With PBEsol on rescaled r2SCAN geometries, we obtain for an extra O atom in amorphous Ta36Si14N50 (in one cell, at the most stable site, with nearby atoms Si 1.66, Ta 2.09, Ta 2.40 Å away, without zero-point energy) (remark: not checked against measurements; a most stable site has a host atom moved to another place, and a lower one may have been missed; a learned potential made the glass) a solution energy at the most stable site (per atom, from triplet O2 gas) of -3.90 eV.

With PBEsol on rescaled r2SCAN geometries, we obtain for an extra H atom in amorphous Ru80P20 (mean over cells, without zero-point energy) (remark: the same calculation in r2SCAN missed its lab check on diffusion barriers; a learned potential made the glass) a solution energy at the most stable site (per atom, from H2 gas) of -0.21 eV.

With RPBE on rescaled r2SCAN geometries, we obtain for an extra O atom in amorphous W50Si20N30 (in one cell, at the most stable site, with nearby atoms W 2.04, W 2.05, W 2.07, W 2.18 Å away, without zero-point energy) (remark: not checked against measurements; a learned potential made the glass) a solution energy at the most stable site (per atom, from triplet O2 gas) of -2.90 eV.

With DFT (r2SCAN), we obtain for an additional O atom in a-Ni50Zr50 (mean across simulation boxes, uncorrected for zero-point motion) (remark: not checked against measurements; a site's energy may be too low, if the glass itself settled; a most stable site has a host atom moved to another place, and a lower one may have been missed; a learned potential made the glass) a solution energy at the most stable site (per atom, from triplet O2 gas) of -5.39 eV.

Calculations on an additional N atom in a-Ta50N32O18 (one simulation cell, preferred (lowest-energy) site, with Ta at 2.12, 2.16, 2.17, 2.23, 2.35 Å, ZPE neglected) with RPBE on rescaled r2SCAN geometries (remark: not checked against measurements; a most stable site has a host atom moved to another place, and a lower one may have been missed; a learned potential made the glass) yield a solution energy at the most stable site (per atom, from N2 gas) of -1.60 eV.

With DFT (r2SCAN), we obtain for an extra H atom in amorphous W4N (in one cell, at the most stable site, with nearby atoms W 1.87, W 1.87, W 1.94 Å away, without zero-point energy) (remark: not checked against measurements; a learned potential made the glass) a solution energy at the most stable site (per atom, from H2 gas) of -0.25 eV.

With DFT (r2SCAN), we obtain for an additional Cl atom in a-Ta75Si25 (in one cell, at the most stable site, with nearby atoms Ta 2.41, Ta 2.42, Ta 2.45, Ta 2.54, Ta 2.57, Si 2.74, Si 2.75 Å away, without zero-point energy) (remark: not checked against measurements; a most stable site has a host atom moved to another place, and a lower one may have been missed; a learned potential made the glass) a solution energy at the most stable site (per atom, from Cl2 gas) of 0.60 eV.

With RPBE on rescaled r2SCAN geometries, we obtain for an additional B atom in a-Al60Ti40 (mean across simulation boxes, uncorrected for zero-point motion) (remark: not checked against measurements; a site's energy may be too low, if the glass itself settled; a most stable site has a host atom moved to another place, and a lower one may have been missed; a learned potential made the glass) a solution energy at the most stable site (per atom, from α-rhombohedral B) of -0.80 eV and an activation energy of diffusion of 1.86 eV.

Calculations on an additional He atom in a-Ti35Si22N43 (in one cell, at the most stable site, with nearby atoms N 2.47, Ti 2.49, N 2.58, N 2.60, N 2.66, Si 2.69, Si 2.75, N 2.76, N 2.76, Si 2.78, Ti 2.90, Ti 2.97, Ti 3.10, Ti 3.14 Å away, without zero-point energy) with PBEsol on rescaled r2SCAN geometries (remark: not checked against measurements; a learned potential made the glass) yield a solution energy at the most stable site (per atom, from He gas) of 0.50 eV.

With DFT (r2SCAN), we obtain for an additional B atom in a-W2N (in one cell, at the most stable site, with nearby atoms W 2.14, W 2.21, W 2.32, W 2.34, W 2.37, W 2.59, W 2.60 Å away, without zero-point energy) (remark: not checked against measurements; a cell of the glass isn't fully settled; a learned potential made the glass) a solution energy at the most stable site (per atom, from α-rhombohedral B) of -1.08 eV.

Calculations on an additional F atom in a-Ru70Ta30 (in one cell, at the most stable site, with nearby atoms Ta 2.16, Ta 2.20, Ta 2.24, Ru 2.29 Å away, without zero-point energy) with DFT (r2SCAN) (remark: not checked against measurements; the glass itself settled at a site, which makes this unsure; a most stable site has a host atom moved to another place, and a lower one may have been missed; a learned potential made the glass) yield a solution energy at the most stable site (per atom, from F2 gas) of -1.64 eV.

Calculations on an extra Ar atom in amorphous WN (mean over cells, without zero-point energy) with RPBE on rescaled r2SCAN geometries (remark: not checked against measurements; a most stable site has a host atom moved to another place, and a lower one may have been missed; a learned potential made the glass) yield a solution energy at the most stable site (per atom, from Ar gas) of 4.14 eV.